DFT results

Within DD-RSH-CAM, a substitutional Cd impurity (CdC) in diamond (C) is found to have a nearest-neighbour Cd–C distance, charge state -1 of 1.89 Å, a displacement of Cd from the lattice site in charge state -1 of 0.03 Å, a nearest-neighbour Cd–C distance, charge state -2 of 1.90 Å and a displacement of Cd from the lattice site in charge state -2 of 0.01 Å.
Within HSE06, Cd incorporated on the Si sublattice (CdSi) in β-SiC is found to have a nearest-neighbour Cd–C distance, charge state -2 of 2.15 Å and a displacement of Cd from the lattice site in charge state -2 of 0.00 Å.